Q: What does PBEsol+DMFT give for LiPd2Sn (Fm-3m) (on the lattice of ZrPd2Sn)?
A: The largest persistent d-electron local moment in the paramagnet is 0.006 μ_B, the maximum equal-time d-shell moment is 0.627 μ_B and the quasiparticle mass enhancement factor m*/mb is 1.016.

Task: estimate the r²SCAN+D4 result for RbMgTlF4 (#107) (+2.4% (001) biaxial strain, out-of-plane dimension fixed).
Answer: lowest ω_opt(Γ) (< 0 if imaginary) 45.26 cm-1, direction-averaged optical dielectric constant 2.563, zero-frequency electronic refractive index (directional average) 1.601 and extraordinary minus ordinary refractive index -0.050